HfO₂/SiO₂/(001) Si heterostructure, interstitial H (charge -1; 0.9 Å into the amorphous SiO2 from the Si/SiO2 interface at the channel's upper face; nearest its centre are H at 0.0 Å, Si at 1.5 Å and O at 2.3 Å) in a stack; PBEsol on HSE06 geometries (remark: atoms' shifts narrowly missed their lab check; one small model of the interface); initial-state Si 2p binding energy shift due to the defect, for a single atom 1.5 Å from the defect centre: -0.75 eV; initial-state O 1s binding energy shift due to the defect, for a single atom 2.3 Å from the defect centre: -0.90 eV; mean defect-induced chemical shift of the silicon 2p binding energy (initial state, 2 atoms at 2.8 Å from the defect centre): -0.61 eV; initial-state O 1s binding energy shift due to the defect, for a single atom 2.8 Å from the defect centre: -0.27 eV; initial-state Si 2p binding energy shift due to the defect, for a single atom 3.0 Å from the defect centre: -0.39 eV; initial-state O 1s binding energy shift due to the defect, for a single atom 3.1 Å from the defect centre: -0.35 eV
SiO2 on Si(001), Si dangling bond (backed by three O) with added NH2 (charge 0; 2.7 Å into the amorphous SiO2 from the interface; nearest its centre are N at 0.3 Å, H at 1.1 Å and H at 1.1 Å) in a stack; PBEsol on HSE06 geometries (remark: atoms' shifts narrowly missed their lab check; one small model of the interface); initial-state Si 2p binding energy shift due to the defect, for a single atom 4.2 Å from the defect centre: -0.12 eV; initial-state O 1s binding energy shift due to the defect, for a single atom 4.2 Å from the defect centre: 0.10 eV; mean defect-induced chemical shift of the silicon 2p binding energy (initial state, 2 atoms at 4.3 Å from the defect centre): 0.03 eV; initial-state O 1s binding energy shift due to the defect, for a single atom 4.8 Å from the defect centre: 0.01 eV